| compound | space group | system | theory | remark | result |
|---|---|---|---|---|---|
| Cu₃GeSe₄ | - | atomically thin sheet | PBE | - | DOS near EF (about ±0.2 eV) 0.295 states/eV per atom |
| GaSn2 | Fm-3m | - | PW91 | doubtful | DOS near EF (about ±0.2 eV) 0.588 states/eV per atom; Fermi-surface average of vF 9.636 10⁵ m/s |
| O3-type NaVS₂ | - | - | PBE | - | DOS near EF (about ±0.2 eV) 1.068 states/eV per atom; Fermi-surface average of vF 0.756 10⁵ m/s; spin polarization near EF 100 %; largest on-site spin moment 1.803 μ_B; total energy with respect to the R3m structure -15.48 meV/atom |
| ZrGe₂ | Cmcm | - | rSCAN | - | DOS near EF (about ±0.2 eV) 0.234 states/eV per atom |
| Ge₃Si₂C₃ | Pm | +2.4% biaxial strain in the (100) plane | LDA | - | DOS near EF (about ±0.2 eV) 0.034 states/eV per atom |
| AuAgGa2 | Fm-3m | at 6 GPa | r2SCAN+D3(BJ) | - | DOS near EF (about ±0.2 eV) 0.352 states/eV per atom; Fermi-surface average of vF 11.60 10⁵ m/s |
| NbWS4 | - | sheet | PBEsol | - | DOS near EF (about ±0.2 eV) 0.453 states/eV per atom |
| B2 ZrRu | Pm-3m | +2.4% biaxial strain in the (001) plane | PBEsol | - | DOS near EF (about ±0.2 eV) 0.347 states/eV per atom; Fermi-surface average of vF 6.192 10⁵ m/s; E_strain 23.06 meV/atom; average in-plane stress (tensile positive) 8.989 GPa |
| ZrHfGeN | R3m | - | RPBE | - | DOS near EF (about ±0.2 eV) 0.406 states/eV per atom; Fermi-surface average of vF 6.151 10⁵ m/s |
| In₂GaSeS₃ | P3m1 | at 3 GPa | r2SCAN+rVV10 | - | DOS near EF (about ±0.2 eV) 0.442 states/eV per atom |
| LiGaHf₂O₆ | P4/mmm | - | PBE | - | DOS near EF (about ±0.2 eV) 0.572 states/eV per atom |
| Ag₅CuSn₂ | Pmm2 | -1.5% uniaxial strain along [100] | PBE | - | DOS near EF (about ±0.2 eV) 0.290 states/eV per atom; E_strain 0.895 meV/atom; axial stress under uniaxial loading (tensile positive) -0.955 GPa |